VTaC$_{2}$ (R$\bar{3}$m, #166)
functional: PET-MAD-S 1.6 (machine-learned potential)
formation energy: -0.65 eV per atom

L12 TiZn3 (Pm-3m), (111) surface, 8.9 Å film
functional: PBE
WF: 4.08 eV

Ga$_{3}$SbTe$_{6}$, ultrathin sheet
functional: PBE0@PBE
E$_{vac}$ − E$_{CBM}$: 4.18 eV

CoPd$_{2}$Ni (110) surface (Pmmm, #47), t$_{film}$ = 6.4 Å
functional: PET-OMat-S (machine-learned potential)
remark: doubtful: the cells may differ in a second way, such as a distortion that only some of them made, so their differences needn't come from the stated change
surface energy: 1.56 J m⁻²

WMoS4 (R3m), neutral S vacancy (site 3 of 4), 24-atom cell, from the pure elements
functional: PET-MAD-S 1.6+D3(BJ) (machine-learned potential)
defect formation enthalpy ΔH$_{f}$: 3.73 eV

In$_{3}$Al$_{2}$GaP$_{3}$As$_{3}$ (010) surface (Cm, #8), t$_{film}$ = 12.3 Å
functional: MS2
E$_{vac}$ − E$_{CBM}$: 4.07 eV

2H-GaAs
functional: SevenNet-l3i5 (machine-learned potential)
formation energy: -0.34 eV per atom
experiment: GaAs (F-43m): formation enthalpy -71 kJ/mol (298 K)

Al$_{6}$Te$_{2}$SSe$_{3}$, ultrathin sheet
functional: rSCAN
remark: doubtful
E$_{vac}$ − E$_{CBM}$: 3.71 eV

C2GaV (No. 186)
functional: MACE-MPA-0 (machine-learned potential)
G$_{Hill}$: 61.48 GPa
VRH-averaged elastic modulus E: 164.4 GPa
C$_{11}$: 269.9 GPa
C$_{12}$: 137.7 GPa
C$_{13}$: 117.0 GPa
C$_{33}$: 238.6 GPa

ordered ZnSn$_{0.5}$Si$_{0.5}$O$_{3}$ (R3, #146)
functional: PBEsol
polycrystalline longitudinal elastic wave velocity v$_{l}$: 6.128 km/s
polycrystalline shear wave velocity: 2.783 km/s
Debye temperature from elastic wave velocities: 430.9 K

SnPtS$_{2}$Se$_{2}$ (Pm, #6), ultrathin sheet, 1L
functional: PET-OMat-S+D3(BJ) (machine-learned potential)
formation energy: -0.33 eV per atom

ZrSn$_{3}$GeC$_{3}$ (R3m, #160)
functional: PBE
formation energy: 0.56 eV per atom

B$_{2}$CSe (R3m, #160), ultrathin sheet, 1L
functional: HSE06@PBE
remark: doubtful
ionisation energy: 4.67 eV

LiPtF$_{6}$ (R$\bar{3}$, #148), point defect Li$_{i}^{0}$, 32-atom simulation cell, with respect to the elemental phases
functional: PBE
defect formation enthalpy ΔH$_{f}$: -5.38 eV

GeSi$_{2}$ (I$\bar{4}$m2, #119), point defect v$_{Si}^{0}$ (next to 4 Ge), calculated in a cell of 30 atoms
functional: rev-vdW-DF2
calculated energy separation between the highest filled and lowest empty states: 0.000 eV

TlAlPAs (11$\bar{2}$0) surface (P3m1, #156), t$_{film}$ = 8.2 Å
functional: HSE06
ionisation energy: 5.48 eV

SrSi (100) surface (Cmcm, #63), t$_{film}$ = 9.4 Å
functional: rev-vdW-DF2
WF: 3.34 eV

alpha-Sc (10$\bar{1}$0) surface, t$_{film}$ = 5.7 Å
functional: PBEsol
average nearest-neighbor distance: 3.029 Å
film thickness (nucleus to nucleus): 3.663 Å
minimum distance between any two atoms: 2.978 Å

Au (I4/mmm, #139), point defect Mn$_{Au}$, doped at 1 in 27, biaxially strained by +1.6% in the (001) plane
functional: PBEsol
remark: doubtful: the k-mesh, or the interpolation on it, may be too coarse
electronic density of states near the Fermi level (within about 0.4 eV): 0.551 states/eV per atom

Ga$_{3}$Sc$_{2}$AlP$_{5}$N (P31m, #157)
functional: MACE-MPA-0 (machine-learned potential)
remark: doubtful: the cell and its end members may not have kept one structure
ΔE$_{mix}$ vs. P31m Ga$_{3}$Sc$_{2}$AlN$_{6}$ and P31m Ga$_{3}$Sc$_{2}$AlP$_{6}$: 137.9 meV per atom

alpha-quartz SiO$_{2}$ (0001) surface, t$_{film}$ = 9.2 Å
functional: SevenNet-l3i5 (machine-learned potential)
surface energy: 2.19 J m⁻²
experiment: SiO2 (quartz, P3121): mean surface energy 0.78 J/m² (powder)

thenardite (Na2SO4) (Fddd), Cl substituting for O, 1 in 16
functional: r2SCAN+rVV10
total magnetization of the cell: 1 μB
highest spin magnetic moment among all atomic sites: 0.128 μB

ordered MgSn$_{0.5}$Si$_{0.5}$N$_{2}$ (Pc, #7)
functional: PBEsol
bulk elastic modulus: 150 GPa

CuO, (101) film, about 10 Å thick, with Se for the outermost O
functional: PBEsol
WF: 4.81 eV